formula  case  method  remark  hafnium 4f7/2 core-electron binding energy shift (ΔCEBE) from the same level in the substrate [eV]  Hf 4f7/2 initial-state shift vs. the substrate line [eV]  relaxation contribution to the Hf 4f7/2 chemical shift with respect to the substrate peak [eV]
pristine (-111) facet of m-HfO2  surface Hf atom (bonded to 6 O, and to N of the adsorbate; 0.9 Å below the adsorbate-free surface's top heavy atom; one of 3 alike) beside the adsorbed product of the step Sn(NMe2)4 → Sn(NMe2)3* + NMe2*, adsorbed at a surface density of 0.76 × 10¹⁴ per cm²  r²SCAN ΔSCF on r²SCAN+rVV10 geometries  its lab check passed, but had no case like this; the product may have lower forms; less sure for a transition metal in a compound  0.03  0.03  0.00